Computed values

According to r²SCAN+rVV10, Se83Si17 glass (remark: a learned potential made the glass) has a harmonic heat capacity (500 K) of 0.343 J/(g K) and a harmonic heat capacity (600 K) of 0.346 J/(g K).
At the r²SCAN with HSE06's shift level, Ge40S29Te31 glass (remark: a learned potential made the glass) shows a refractive index at 1550 nm of 3.562.
At the DFT-r2SCAN level, Zn0.61In0.32Al0.07O1.195 glass (remark: a learned potential made the glass) shows a static dielectric constant of 13.658.
At the DFT-r2SCAN level, B14Fe80Si6 glass (remark: a learned potential made the glass; this method failed its lab check) shows a vibrational thermal conductivity at 300 K of 0.92 W/(m K).
According to r²SCAN+rVV10, Al0.72Zr0.28O1.64 glass (remark: a learned potential made the glass; this method failed its lab check; its conductivities tend to be low) has a Allen-Feldman thermal conductivity (100 K) of 0.489 W/(m K), a Allen-Feldman thermal conductivity (150 K) of 0.755 W/(m K), a Allen-Feldman thermal conductivity (200 K) of 0.960 W/(m K), a Allen-Feldman thermal conductivity (250 K) of 1.11 W/(m K), a Allen-Feldman thermal conductivity (400 K) of 1.37 W/(m K) and a Allen-Feldman thermal conductivity (500 K) of 1.45 W/(m K).
At the DFT-r2SCAN level, B14Fe82Si4 glass (remark: a learned potential made the glass) shows a harmonic heat capacity (500 K) of 0.489 J/(g K) and a harmonic heat capacity (600 K) of 0.496 J/(g K).
At the DFT-HSE06 level, Hf on Sc's site in amorphous Sc2O3 (remark: this method failed its lab check; a learned potential made the glass; the carrier often lies away from the defect) shows a standard deviation over sites of the transition level above valence band (+1/-1) of 0.12 eV.
According to r²SCAN+rVV10, amorphous Ti83Zr17 oxide (remark: a learned potential made the glass) has an electronic dielectric constant of 5.68 and a static dielectric constant of 32.6.
According to DFT-r2SCAN, B12Co5Fe83 glass (remark: a learned potential made the glass) has a harmonic heat capacity (100 K) of 0.235 J/(g K), a harmonic heat capacity (150 K) of 0.330 J/(g K), a harmonic heat capacity (200 K) of 0.383 J/(g K), a harmonic heat capacity (250 K) of 0.416 J/(g K), a harmonic heat capacity (300 K) of 0.436 J/(g K) and a harmonic heat capacity (400 K) of 0.460 J/(g K).
According to r²SCAN+rVV10, SiZrOxNy glass (Si:Zr = 88:12, O:N = 28:72) (remark: a learned potential made the glass) has a harmonic heat capacity (100 K) of 0.173 J/(g K), a harmonic heat capacity (150 K) of 0.308 J/(g K), a harmonic heat capacity (200 K) of 0.431 J/(g K), a harmonic heat capacity (250 K) of 0.537 J/(g K), a harmonic heat capacity (300 K) of 0.626 J/(g K) and a harmonic heat capacity (400 K) of 0.760 J/(g K).
According to r²SCAN+rVV10, Si0.64C0.26N0.1 glass (2.417 g/cc) (remark: a learned potential made the glass) has a Cahill-Pohl minimum thermal conductivity at 300 K of 1.3 W/(m K), a Cahill-Pohl minimum thermal conductivity at high temperature of 1.7 W/(m K), a longitudinal speed of sound of 8.24 km/s and a transverse speed of sound of 5.17 km/s.
According to r²SCAN+rVV10, Sn0.55In0.26Al0.19O1.775 glass (remark: a learned potential made the glass) has a density of 6.230 g/cm³, a Young's modulus of 134.373 GPa, a mean coordination of the cations of 5.650, a mean bond length of 2.056 Å and a formation energy of -2.012 eV/atom.
According to DFT-r2SCAN, Co70Fe12Hf18 glass (remark: a learned potential made the glass) has a harmonic heat capacity (500 K) of 0.304 J/(g K) and a harmonic heat capacity (600 K) of 0.306 J/(g K).
At the r²SCAN+rVV10 level, amorphous Hf62Nb23Sc10Zr5 oxide (remark: a learned potential made the glass; this method failed its lab check; its conductivities tend to be low) shows a Allen-Feldman thermal conductivity (100 K) of 0.395 W/(m K), a Allen-Feldman thermal conductivity (150 K) of 0.556 W/(m K), a Allen-Feldman thermal conductivity (200 K) of 0.679 W/(m K), a Allen-Feldman thermal conductivity (250 K) of 0.770 W/(m K), a Allen-Feldman thermal conductivity (400 K) of 0.920 W/(m K) and a Allen-Feldman thermal conductivity (500 K) of 0.967 W/(m K).
At the DFT-HSE06 level, a substitutional Ti impurity at the W site (TiW) in O0.75W0.25 glass (⟨…⟩ over sites) (remark: this method missed its lab check; a learned potential made the glass; only 1 of 6 sites gave a value) shows a vertical level above valence band (charge -1 to 0) of -0.25 eV and a vertical level below conduction band (charge -1 to 0) of 4.10 eV.
According to r²SCAN+rVV10, amorphous Ge43Ag19Te38 (remark: a learned potential made the glass) has a harmonic heat capacity (500 K) of 0.246 J/(g K) and a harmonic heat capacity (600 K) of 0.247 J/(g K).
At the r²SCAN+rVV10 level, amorphous Pb45Nb27Hf20Bi8 oxide (remark: a learned potential made the glass) shows a density of 7.69 g/cm³.
According to r²SCAN+rVV10, Hf0.57La0.23Sr0.11Si0.09O1.775 glass (remark: a learned potential made the glass; this method failed its lab check; its conductivities tend to be low) has a Allen-Feldman thermal conductivity (600 K) of 0.814 W/(m K).
At the r²SCAN+rVV10 level, amorphous La56Al44 oxynitride with 30% N (remark: a learned potential made the glass) shows a density of 5.27 g/cm³.
At the DFT-HSE06 level, interstitial Au in amorphous HfO2 (mean over sites) (remark: this method missed its lab check; a learned potential made the glass) shows a vertical level above valence band (charge +1 to +2) of -0.02 eV, a vertical level below conduction band (charge +1 to +2) of 5.66 eV, a vertical level above valence band (charge +1 to 0) of 5.37 eV, a vertical level below conduction band (charge +1 to 0) of 0.26 eV, a vertical level above valence band (charge 0 to +1) of 2.09 eV and a vertical level below conduction band (charge 0 to +1) of 3.56 eV.
According to r²SCAN with HSE06's shift, Ge48Se52 glass (remark: a learned potential made the glass; this method failed a lab check: Tauc gap, between like materials) has a theoretical Tauc gap of 0.978 eV.
At the r²SCAN+rVV10 level, amorphous Hf59Al29Zr12 oxide (remark: a learned potential made the glass) shows a mean Born charge (Al) of 3.00 e, a mean Born charge (Hf) of 4.90 e, a mean Born charge (O) of -2.35 e and a mean Born charge (Zr) of 4.91 e.
According to r²SCAN+rVV10, As7In14Se60Si19 glass (remark: a learned potential made the glass) has a mean Born charge (As) of 0.56 e, a mean Born charge (In) of 2.72 e, a mean Born charge (Se) of -1.43 e and a mean Born charge (Si) of 2.28 e.
According to DFT-r2SCAN, SiCaBYOxNy glass (Si:Ca:B:Y = 53:23:16:8, O:N = 61:39) (remark: a learned potential made the glass) has a static dielectric constant of 9.487.